DFT results

* ordered LiMg$_{0.3}$Zn$_{0.7}$N in C222, no. 21, missing N atom (VN): a hydrogen-like model (on r²SCAN's band mass) (remark: a hydrogen-like estimate) HSE06 donor charge transition level below the conduction band minimum 0.02 eV
* Al4SeS3 in P63/mmc, S vacancy: the study of a defect in HSE06 (with r²SCAN+rVV10's lattice and size correction) HSE06 donor charge transition level below the conduction band minimum 1.76 eV, HSE06 defect acceptor level above the VBM 1.95 eV, ΔE between deepest V_S level and nearest band edge (HSE06) 0.22 eV
* CdBeTe2 in I-42d, interstitial H: the study of a defect in HSE06 (with r²SCAN+rVV10's lattice and size correction) HSE06 donor charge transition level below the conduction band minimum 1.67 eV, HSE06 defect acceptor level above the VBM 1.04 eV, HSE06 depth of the defect's deepest level from the nearer band edge 1.04 eV, E$_{f}$(H_i⁺, E$_{F}$ = E$_{VBM}$) from HSE06 referenced to H$_{2}$(g) 1.14 eV
* HgSnF$_{6}$ in R$\bar{3}$, no. 148, Y atom occupying a Hg lattice site (YHg): a hydrogen-like model (on r²SCAN+rVV10's band mass) (remark: a hydrogen-like estimate) HSE06 donor charge transition level below the conduction band minimum 0.12 eV, HSE06 depth of the defect's deepest level from the nearer band edge 0.12 eV
* palmierite-type Ba$_{3}$V$_{2}$O$_{8}$, H interstitial ($\mathrm{H_{i}}$): the study of a defect in HSE06 (with r²SCAN's lattice and size correction) HSE06 donor charge transition level below the conduction band minimum 1.81 eV, HSE06 defect acceptor level above the VBM 4.88 eV, HSE06 depth of the defect's deepest level from the nearer band edge 1.81 eV, E$_{f}$(H_i⁺, E$_{F}$ = E$_{VBM}$) from HSE06 referenced to H$_{2}$(g) -2.41 eV
* HgSnSCl$_{2}$ in Cmcm, no. 63, missing Cl atom (VCl): the study of a defect in HSE06 (with r²SCAN+rVV10's lattice and size correction) HSE06 donor charge transition level below the conduction band minimum 0.92 eV, HSE06 defect acceptor level above the VBM 1.57 eV, HSE06-calculated depth of the deepest anion vacancy defect level, measured from the nearer of the VBM and CBM 0.92 eV
* CsNdTe$_{2}$ in R$\bar{3}$m, no. 166, missing Te atom (VTe): a hydrogen-like model (on r²SCAN's band mass) (remark: a hydrogen-like estimate; 4f levels left out) HSE06 donor charge transition level below the conduction band minimum 0.04 eV, HSE06 depth of the defect's deepest level from the nearer band edge 0.17 eV
* Cu2BeGeS4 in I-42m, interstitial H: the study of a defect in HSE06 (in r²SCAN's lattice) HSE06 donor charge transition level below the conduction band minimum 0.70 eV, HSE06 defect acceptor level above the VBM 0.93 eV, HSE06 depth of the defect's deepest level from the nearer band edge 0.70 eV, E$_{f}$(H_i⁺, E$_{F}$ = E$_{VBM}$) from HSE06 referenced to H$_{2}$(g) 1.18 eV
* Li$_{2}$CuPSe$_{4}$ in I$\bar{4}$, no. 82, missing Se atom (VSe): the study of a defect in HSE06 (with r²SCAN's lattice and size correction) HSE06 donor charge transition level below the conduction band minimum 2.09 eV, HSE06-calculated depth of the deepest anion vacancy defect level, measured from the nearer of the VBM and CBM 0.37 eV
* Ag$_{3}$TaTe$_{2}$Se$_{2}$ in Cmm2, no. 35, H interstitial ($\mathrm{H_{i}}$): the study of a defect in HSE06 (with r²SCAN's lattice and size correction) HSE06 donor charge transition level below the conduction band minimum 1.29 eV, HSE06 defect acceptor level above the VBM 0.74 eV, HSE06 depth of the defect's deepest level from the nearer band edge 0.74 eV, E$_{f}$(H_i⁺, E$_{F}$ = E$_{VBM}$) from HSE06 referenced to H$_{2}$(g) 1.54 eV
* BaThS$_{3}$ in Pnma, no. 62, missing S atom (VS): a hydrogen-like model (on r²SCAN's band mass) (remark: a hydrogen-like estimate) HSE06 donor charge transition level below the conduction band minimum 0.03 eV, HSE06-calculated depth of the deepest anion vacancy defect level, measured from the nearer of the VBM and CBM 0.12 eV
* K$_{4}$NbAlAs$_{4}$ in I222, no. 23, H interstitial ($\mathrm{H_{i}}$): the study of a defect in HSE06 (with r²SCAN+rVV10's lattice and size correction) HSE06 donor charge transition level below the conduction band minimum 0.57 eV, HSE06 defect acceptor level above the VBM 0.79 eV, HSE06 depth of the defect's deepest level from the nearer band edge 0.57 eV, E$_{f}$(H_i⁺, E$_{F}$ = E$_{VBM}$) from HSE06 referenced to H$_{2}$(g) 0.89 eV
* Ga2Al7As9 in P63cm, S on As's site: the study of a defect in HSE06 (with r²SCAN's lattice and size correction) HSE06 donor charge transition level below the conduction band minimum 0.03 eV, HSE06 depth of the defect's deepest level from the nearer band edge 0.03 eV
* Li4Ca4Si2S5 in P-3m1, S vacancy: the study of a defect in HSE06 (with r²SCAN's lattice and size correction) HSE06 donor charge transition level below the conduction band minimum 0.83 eV, HSE06 depth of the defect's deepest level from the nearer band edge 0.64 eV
* orthorhombic Cu$_{2}$CdGeS$_{4}$, H interstitial ($\mathrm{H_{i}}$): the study of a defect in HSE06 (with r²SCAN's lattice and size correction) HSE06 donor charge transition level below the conduction band minimum 0.51 eV, HSE06 defect acceptor level above the VBM 1.29 eV, HSE06 depth of the defect's deepest level from the nearer band edge 0.51 eV, E$_{f}$(H_i⁺, E$_{F}$ = E$_{VBM}$) from HSE06 referenced to H$_{2}$(g) 0.90 eV
* MgAl$_{6}$GeN$_{8}$ in P2$_{1}$, no. 4, missing N atom (VN): the study of a defect in HSE06 (with r²SCAN's lattice and size correction) HSE06 donor charge transition level below the conduction band minimum 2.56 eV, HSE06 defect acceptor level above the VBM 2.97 eV, HSE06 depth of the defect's deepest level from the nearer band edge 2.33 eV
* SrLaZnSbO$_{6}$ in Pc, no. 7, missing O atom (VO): the study of a defect in HSE06 (with r²SCAN's lattice and size correction) HSE06 donor charge transition level below the conduction band minimum 1.75 eV, HSE06-calculated depth of the deepest anion vacancy defect level, measured from the nearer of the VBM and CBM 1.75 eV
* ordered MgTe$_{0.5}$Se$_{0.5}$ in I$\bar{4}$2d, no. 122, Sb atom occupying a Te lattice site (SbTe): the study of a defect in HSE06 (with r²SCAN+rVV10's lattice and size correction) HSE06 donor charge transition level below the conduction band minimum 2.30 eV, HSE06 defect acceptor level above the VBM 1.44 eV, HSE06 depth of the defect's deepest level from the nearer band edge 1.44 eV
* BSe in R$\bar{3}$m, no. 166, H interstitial ($\mathrm{H_{i}}$): the study of a defect in HSE06 (with r²SCAN+rVV10's lattice and size correction) HSE06 donor charge transition level below the conduction band minimum 1.42 eV, HSE06 defect acceptor level above the VBM 1.17 eV, HSE06 depth of the defect's deepest level from the nearer band edge 1.17 eV, E$_{f}$(H_i⁺, E$_{F}$ = E$_{VBM}$) from HSE06 referenced to H$_{2}$(g) 1.71 eV
* LuWO$_{4}$Cl in P4/nmm, no. 129, Hf atom occupying a Lu lattice site (HfLu): the study of a defect in HSE06 (on r²SCAN's structures) HSE06 donor charge transition level below the conduction band minimum 0.60 eV, HSE06 depth of the defect's deepest level from the nearer band edge 0.60 eV
* BeTe in F-43m, interstitial H: the study of a defect in HSE06 (with r²SCAN+rVV10's lattice and size correction) HSE06 donor charge transition level below the conduction band minimum 1.78 eV, HSE06 defect acceptor level above the VBM 0.88 eV, HSE06 depth of the defect's deepest level from the nearer band edge 0.88 eV, E$_{f}$(H_i⁺, E$_{F}$ = E$_{VBM}$) from HSE06 referenced to H$_{2}$(g) 1.55 eV
* CuScS2 in P3m1, interstitial H: the study of a defect in HSE06 (with r²SCAN's lattice and size correction) HSE06 donor charge transition level below the conduction band minimum 0.78 eV, HSE06 defect acceptor level above the VBM 1.17 eV, HSE06 depth of the defect's deepest level from the nearer band edge 0.78 eV, E$_{f}$(H_i⁺, E$_{F}$ = E$_{VBM}$) from HSE06 referenced to H$_{2}$(g) 1.02 eV
* (As4S5)(S8)3 in P1, P on S's site: the study of a defect in HSE06 (with r²SCAN+rVV10's lattice and size correction) HSE06 donor charge transition level below the conduction band minimum 2.87 eV, HSE06 defect acceptor level above the VBM 2.14 eV, HSE06 depth of the defect's deepest level from the nearer band edge 1.10 eV
* BaPbSe$_{2}$ in C2/c, no. 15, K atom occupying a Ba lattice site (KBa): the study of a defect in HSE06 (with r²SCAN's lattice and size correction) HSE06 donor charge transition level below the conduction band minimum 2.06 eV, HSE06 defect acceptor level above the VBM 0.18 eV, HSE06 depth of the defect's deepest level from the nearer band edge 0.18 eV
* CaSnTe$_{2}$ in R$\bar{3}$m, no. 166, H interstitial ($\mathrm{H_{i}}$): the study of a defect in HSE06 (with r²SCAN+rVV10's lattice and size correction) HSE06 donor charge transition level below the conduction band minimum 1.18 eV, HSE06 defect acceptor level above the VBM 0.35 eV, HSE06 depth of the defect's deepest level from the nearer band edge 0.35 eV, E$_{f}$(H_i⁺, E$_{F}$ = E$_{VBM}$) from HSE06 referenced to H$_{2}$(g) 1.71 eV
* Be$_{2}$PoTe in P3m1, no. 156, H interstitial ($\mathrm{H_{i}}$): the study of a defect in HSE06 (with r²SCAN+rVV10's lattice and size correction) HSE06 donor charge transition level below the conduction band minimum 2.21 eV, HSE06 defect acceptor level above the VBM 0.34 eV, HSE06 depth of the defect's deepest level from the nearer band edge 0.34 eV, E$_{f}$(H_i⁺, E$_{F}$ = E$_{VBM}$) from HSE06 referenced to H$_{2}$(g) 1.82 eV
* RhSiSe$_{3}$ in R$\bar{3}$, no. 148, H interstitial ($\mathrm{H_{i}}$): the study of a defect in HSE06 (with r²SCAN+rVV10's lattice and size correction) HSE06 donor charge transition level below the conduction band minimum 0.71 eV, HSE06 defect acceptor level above the VBM 0.83 eV, HSE06 depth of the defect's deepest level from the nearer band edge 0.71 eV, E$_{f}$(H_i⁺, E$_{F}$ = E$_{VBM}$) from HSE06 referenced to H$_{2}$(g) 0.76 eV
* wurtzite AlP in P63mc, Si on P's site: the study of a defect in HSE06 (with r²SCAN's lattice and size correction) HSE06 donor charge transition level below the conduction band minimum 2.60 eV, HSE06 defect acceptor level above the VBM 0.71 eV, HSE06 depth of the defect's deepest level from the nearer band edge 0.71 eV
* ordered Ge$_{0.875}$Si$_{0.125}$O$_{2}$ in Pmmm, no. 47, missing O atom (VO): the study of a defect in HSE06 (with r²SCAN's lattice and size correction) HSE06 donor charge transition level below the conduction band minimum 1.61 eV, HSE06-calculated depth of the deepest anion vacancy defect level, measured from the nearer of the VBM and CBM 1.61 eV
* HgTiO3 in C2/m, O vacancy: a hydrogen-like model (on r²SCAN's band mass) (remark: a hydrogen-like estimate) HSE06 donor charge transition level below the conduction band minimum 0.02 eV, HSE06-calculated depth of the deepest anion vacancy defect level, measured from the nearer of the VBM and CBM 0.07 eV
* KMg$_{2}$HTe$_{2}$ in P4/mmm, no. 123, Sb atom occupying a Te lattice site (SbTe): the study of a defect in HSE06 (with r²SCAN+rVV10's lattice and size correction) HSE06 donor charge transition level below the conduction band minimum 2.26 eV, HSE06 defect acceptor level above the VBM 0.83 eV, HSE06 depth of the defect's deepest level from the nearer band edge 0.83 eV
* ZrOS in P2$_{1}$3, no. 198, N atom occupying an O lattice site (NO): the study of a defect in HSE06 (with r²SCAN's lattice and size correction) HSE06 donor charge transition level below the conduction band minimum 2.56 eV, HSE06 defect acceptor level above the VBM 1.00 eV, HSE06 depth of the defect's deepest level from the nearer band edge 1.00 eV